Simulation summary

A Zn atom (bonded to 5 O; 3.91 Å from the defect) at interstitial H (charge +1; as a hydroxyl; nearest metals Ga at 2.5 Å, Zn at 2.5 Å, Zn at 2.9 Å, In at 3.1 Å and In at 3.4 Å) in amorphous InGaZnO4 of low density (5.24 g/cm³) was studied in LAK on r2SCAN geometries (remark: such values missed their lab check; a learned potential made the glass), where its C_Q (e²qQ/h) of ⁶⁷Zn equals 22.9 MHz.